First-principles data

Formula	Case	Functional	Remark	Nuclear quadrupole coupling constant C_Q of ¹⁷O [MHz]	Asymmetry parameter η of the electric field gradient tensor
a-InGaZnO4 cooled at a rate of 3 × 10¹² K/s	O atom (bonded to 3 Ga; 3.55 Å from the defect) at an O vacancy holding one H (charge -1; as H on metal; the missing O was bonded to 1 Ga and 3 Zn; nearest metals Zn at 2.0 Å, Ga at 2.0 Å, In at 2.1 Å, Zn at 2.8 Å and Ga at 2.9 Å)	r2SCAN	such values missed their lab check; a learned potential made the glass; metals trap two of the electrons, and in HSE06 such forms are almost never as stable as charge +1	5.39	0.25